Relaxed structures from a DFT study of the reaction O-Ti(OiPr)3* + H2O → O-Ti(OH)(OiPr)2* + iPrOH (co-reactant's ligand exchange; following O-H* + Ti(OiPr)4 → O-Ti(OiPr)3* + iPrOH; the grafted Ti is bonded to two O and one OH of the surface) on amorphous Ta2O5 with 4.7 OH per nm²

They can include metastable forms and reference structures, such as a clean host or a free molecule. Learned potentials proposed many of the starting structures, and made any amorphous part.

A slab (C6H26O69Ta24Ti), relaxed in r2SCAN+rVV10 with the first 49 atoms held:
126
Lattice="11.1278 0 0 -0.443 11.4116 0 0 0 30" pbc="T T F"
H 3.724 9.519 6
H 2.882 7.387 6.176
O 2.842 9.295 6.318
O 2.924 6.495 6.567
H 0.595 9.244 6.573
H 1.854 0.684 7.546
O 0.745 9.534 7.479
H 6.773 5.905 7.679
O 9.882 7.999 7.74
O 7.698 6.181 7.752
O 4.599 10.291 7.785
O 2.536 0.328 8.125
O 4.84 5.154 8.054
Ta 2.679 9.712 8.248
Ta 3.183 6.081 8.387
O 7.596 0.341 8.471
O 9.711 10.951 8.577
H 5.228 4.593 8.747
O 1.61 5.16 8.701
O 10.525 2.332 8.774
O 10.202 5.142 8.752
Ta 9.133 6.652 8.841
O 3.209 7.957 8.753
Ta 5.841 0.005 9.033
O 1.934 2.64 8.963
Ta 10.502 9.309 9.037
O 4.866 1.625 9.154
Ta 9.224 1.087 9.33
Ta 0.371 3.85 9.551
O 7.918 2.576 9.663
O 1.227 9.525 9.707
Ta 3.028 1.444 9.814
O 8.508 8.423 9.819
O 3.427 10.754 9.916
O -0.254 7.551 10.129
O 3.652 5.793 10.381
O 8.093 5.995 10.474
O 5.946 4.169 10.618
O 5.814 10.594 10.649
Ta 7.89 4.029 10.814
O 9.86 3.814 10.904
O 9.649 0.663 11.041
O 5.704 8.032 10.97
O 10.435 9.963 11.014
O 1.763 1.004 11.234
O 3.557 2.826 11.165
O 1.224 3.877 11.188
Ta 7.494 7.897 11.373
O 2.809 8.551 11.393
Ta 4.327 4.614 11.555
Ta 0.795 8.419 11.56
Ta 4.368 9.522 11.568
Ta -0.226 11.4 12.232
O -0.043 2.027 12.542
O 1.26 6.785 12.453
O 7.708 9.382 12.486
O 3.784 11.16 12.526
O 7.999 3.509 12.585
Ta 1.945 2.72 12.71
O 10.207 8.075 12.714
O 0.985 9.985 12.722
O 5.354 5.53 12.89
Ta 10.034 3.57 12.984
O 2.917 4.594 12.96
O 9.971 5.411 12.961
O 7.685 6.797 12.983
O 4.879 8.969 13.328
O 3.588 2.268 13.646
O 9.669 11.114 13.696
O 1.616 0.887 13.78
O 0.783 3.91 13.84
Ta 3.47 0.387 14.079
Ta 1.765 5.83 14.064
Ta 9.651 6.969 14.067
Ta 8.172 10.146 14.199
O 6.651 11.225 14.245
Ta 6.506 5.911 14.328
O 3.073 7.127 14.383
O 9.387 3.106 14.739
O 0.14 6.622 14.923
O 8.648 8.427 14.945
O 2.807 10.019 14.937
Ta 4.058 8.648 15.034
O 8.321 5.622 15.124
O 6.269 4.219 15.213
O 5.727 7.187 15.356
O 4.758 0.72 15.49
Ta 7.965 3.64 15.848
O 2.294 5.176 15.852
Ta 6.459 0.172 16.132
O 7.32 1.912 16.208
O 5.335 9.601 16.169
O 7.932 10.614 16.215
H 1.769 4.508 16.3
H 7.956 7.974 16.555
H 3.293 6.921 16.8
O 3.7 7.801 16.873
H 8.003 9.892 16.875
H 4.205 5.001 17.334
O 7.513 8.169 17.401
Ti 5.684 7.962 17.548
O 8.548 4.173 17.552
O 6.289 0.064 18.001
H 8.32 5 17.992
H 6.12 3.654 18.15
O 5.528 6.29 18.209
C 4.61 5.207 18.334
H 5.684 10.648 18.508
C 5.339 3.974 18.837
H 4.64 3.143 18.945
H 2.981 6.504 18.964
O 5.366 9.026 18.986
H 2.733 8.953 19.209
H 2.724 4.785 19.287
C 3.471 5.581 19.272
H 3.295 10.564 19.675
H 5.797 4.174 19.808
C 3.244 9.518 19.988
C 4.643 8.976 20.216
H 3.85 5.712 20.289
H 4.591 7.923 20.519
H 2.659 9.46 20.908
H 5.488 10.814 20.959
C 5.416 9.765 21.256
H 6.425 9.367 21.369
H 4.91 9.715 22.222

A slab (C6H26O69Ta24Ti), relaxed in r2SCAN+rVV10 with the first 49 atoms held:
126
Lattice="11.1278 0 0 -0.443 11.4116 0 0 0 30" pbc="T T F"
H 3.724 9.519 6
H 2.882 7.387 6.176
O 2.842 9.295 6.318
O 2.924 6.495 6.567
H 0.595 9.244 6.573
H 1.854 0.684 7.546
O 0.745 9.534 7.479
H 6.773 5.905 7.679
O 9.882 7.999 7.74
O 7.698 6.181 7.752
O 4.599 10.292 7.785
O 2.536 0.328 8.125
O 4.84 5.154 8.054
Ta 2.679 9.712 8.248
Ta 3.183 6.081 8.387
O 7.596 0.341 8.471
O 9.711 10.951 8.577
H 5.228 4.592 8.747
O 1.61 5.16 8.701
O 10.525 2.332 8.774
O 10.202 5.142 8.752
Ta 9.133 6.652 8.841
O 3.209 7.957 8.753
Ta 5.841 0.005 9.033
O 1.934 2.64 8.963
Ta 10.502 9.309 9.037
O 4.866 1.625 9.154
Ta 9.224 1.087 9.33
Ta 0.372 3.85 9.551
O 7.918 2.576 9.663
O 1.227 9.526 9.707
Ta 3.028 1.444 9.814
O 8.508 8.423 9.819
O 3.427 10.754 9.916
O -0.254 7.551 10.128
O 3.652 5.792 10.381
O 8.093 5.994 10.474
O 5.946 4.169 10.618
O 5.814 10.594 10.649
Ta 7.89 4.029 10.814
O 9.86 3.814 10.904
O 9.649 0.663 11.041
O 5.704 8.032 10.97
O 10.435 9.963 11.014
O 1.763 1.004 11.234
O 3.557 2.826 11.165
O 1.224 3.877 11.188
Ta 7.494 7.897 11.373
O 2.809 8.551 11.393
Ta 4.328 4.616 11.553
Ta 0.796 8.417 11.561
Ta 4.367 9.523 11.569
Ta -0.225 11.402 12.228
O -0.049 2.032 12.548
O 1.261 6.779 12.451
O 7.711 9.381 12.486
O 3.775 11.158 12.53
O 7.998 3.506 12.589
Ta 1.941 2.721 12.711
O 10.215 8.071 12.723
O 0.985 9.985 12.72
O 5.35 5.57 12.86
Ta 10.02 3.565 13.01
O 2.923 4.588 12.963
O 9.975 5.405 12.967
O 7.701 6.798 12.974
O 4.876 8.973 13.329
O 3.58 2.259 13.651
O 9.669 11.119 13.691
O 1.606 0.882 13.779
O 0.79 3.908 13.852
Ta 3.457 0.379 14.083
Ta 1.768 5.825 14.061
Ta 9.658 6.962 14.075
Ta 8.177 10.147 14.196
O 6.647 11.216 14.241
Ta 6.511 5.924 14.299
O 3.077 7.131 14.348
O 9.382 3.137 14.775
O 0.145 6.609 14.931
O 8.663 8.433 14.949
O 2.796 10.009 14.95
Ta 4.052 8.639 15.031
O 6.247 4.2 15.122
O 8.302 5.63 15.117
O 5.753 7.209 15.33
O 4.742 0.71 15.5
Ta 7.898 3.643 15.845
O 2.36 5.213 15.849
Ta 6.448 0.151 16.121
O 7.286 1.903 16.191
O 5.329 9.601 16.151
O 7.947 10.637 16.202
H 1.879 4.53 16.324
H 8.013 8.037 16.542
H 3.345 6.833 16.739
O 3.737 7.721 16.854
H 8.038 9.942 16.883
H 4.468 4.062 17.02
O 7.533 8.201 17.377
Ti 5.733 7.892 17.491
O 8.259 4.248 17.585
O 6.334 0.022 18.001
H 7.784 5.007 17.96
C 4.712 3.967 18.077
O 5.726 6.157 18.067
H 5.663 3.437 18.183
H 2.842 9.729 18.261
H 5.74 10.607 18.501
H 3.942 3.358 18.557
C 4.783 5.329 18.746
H 3.794 5.808 18.678
O 5.271 8.885 18.939
C 3.136 9.96 19.284
H 3.574 10.961 19.308
H 3.658 7.941 19.784
C 4.128 8.933 19.801
H 2.242 9.959 19.911
C 5.187 5.234 20.207
H 6.163 4.751 20.294
H 5.251 6.225 20.657
H 4.46 4.642 20.765
C 4.611 9.245 21.205
H 5.078 10.232 21.229
H 5.345 8.51 21.537
H 3.772 9.241 21.903

A slab (C6H26O69Ta24Ti), relaxed in r2SCAN+rVV10 with the first 49 atoms held:
126
Lattice="11.1278 0 0 -0.443 11.4116 0 0 0 30" pbc="T T F"
H 3.724 9.519 6
H 2.882 7.387 6.176
O 2.842 9.295 6.318
O 2.924 6.495 6.567
H 0.595 9.244 6.573
H 1.854 0.684 7.546
O 0.745 9.534 7.479
H 6.773 5.905 7.679
O 9.882 7.999 7.74
O 7.698 6.181 7.752
O 4.599 10.292 7.785
O 2.536 0.328 8.125
O 4.84 5.154 8.054
Ta 2.679 9.712 8.248
Ta 3.183 6.081 8.387
O 7.596 0.341 8.471
O 9.711 10.951 8.577
H 5.228 4.592 8.747
O 1.61 5.16 8.701
O 10.525 2.332 8.774
O 10.202 5.142 8.752
Ta 9.133 6.652 8.841
O 3.209 7.957 8.753
Ta 5.841 0.005 9.033
O 1.934 2.64 8.963
Ta 10.502 9.309 9.037
O 4.866 1.625 9.154
Ta 9.224 1.087 9.33
Ta 0.372 3.85 9.551
O 7.918 2.576 9.663
O 1.227 9.526 9.707
Ta 3.028 1.444 9.814
O 8.508 8.423 9.819
O 3.427 10.754 9.916
O -0.254 7.551 10.128
O 3.652 5.792 10.381
O 8.093 5.994 10.474
O 5.946 4.169 10.618
O 5.814 10.594 10.649
Ta 7.89 4.029 10.814
O 9.86 3.814 10.904
O 9.649 0.663 11.041
O 5.704 8.032 10.97
O 10.435 9.963 11.014
O 1.763 1.004 11.234
O 3.557 2.826 11.165
O 1.224 3.877 11.188
Ta 7.494 7.897 11.373
O 2.809 8.551 11.393
Ta 4.326 4.614 11.556
Ta 0.815 8.42 11.558
Ta 4.378 9.515 11.619
Ta 0.224 0.004 12.2
O -0.065 2.043 12.523
O 1.249 6.793 12.46
O 7.712 9.406 12.451
O 3.706 11.185 12.481
O 7.993 3.507 12.585
Ta 1.934 2.719 12.71
O 10.216 8.1 12.733
O 1.013 10.009 12.713
O 5.365 5.542 12.884
Ta 10.026 3.585 12.977
O 2.923 4.587 12.968
O 9.948 5.429 12.965
O 7.693 6.824 13.003
O 4.862 9.063 13.374
O 3.517 2.221 13.649
O 9.699 11.106 13.689
O 1.525 0.878 13.772
O 0.768 3.929 13.841
Ta 3.342 0.292 14.036
Ta 1.742 5.797 14.068
Ta 9.651 6.989 14.073
Ta 8.216 10.135 14.149
O 6.64 11.262 14.117
O 3.033 7.244 14.243
Ta 6.483 5.968 14.331
O 9.359 3.112 14.725
O 0.125 6.617 14.939
O 8.673 8.478 14.951
O 2.868 10.035 15.013
O 6.223 4.286 15.229
O 8.309 5.632 15.156
Ta 4.025 8.514 15.156
O 5.693 7.297 15.267
O 4.72 0.78 15.369
Ta 7.927 3.662 15.812
O 2.377 5.303 15.792
Ta 6.404 0.22 15.852
O 7.961 10.737 16.092
O 7.254 1.944 16.168
H 2.767 5.965 16.392
O 5.326 9.816 16.433
O 3.359 7.743 16.78
H 8.081 10.027 16.753
H 10.165 9.034 17.285
O 8.436 4.051 17.591
H 9.049 6.801 17.566
H 3.693 7.981 17.673
H 8.786 4.911 17.845
O 6.387 0.215 17.947
O 7.592 8.919 18.036
C 9.953 9.262 18.332
H 6.906 0.854 18.443
Ti 5.983 9.681 18.368
H 9.812 10.339 18.436
C 8.878 7.006 18.628
C 8.724 8.504 18.801
O 4.566 8.591 18.896
H -0.305 8.969 18.922
H 7.969 6.495 18.953
H 9.726 6.635 19.207
H 4.53 8.241 19.789
H 8.513 8.745 19.851
O 6.366 10.121 20.09
H 5.416 0.98 20.384
H 7.058 1.201 21.026
C 6.092 0.719 21.198
C 5.831 10.624 21.292
H 4.842 10.16 21.442
H 5.677 1.113 22.128
H 7.729 10.679 22.304
C 6.745 10.226 22.439
H 6.865 9.143 22.476
H 6.334 10.563 23.393
